Computed values

## orthorhombic NdNiIn<sub>4</sub> [Cmcm], (010) surface plane
r2SCAN results
remark: on (010), with the saddle 0.23 eV below the gas
E<sub>a</sub>(H<sub>2</sub>O(g) dissociative adsorption, r2SCAN): 0.00 eV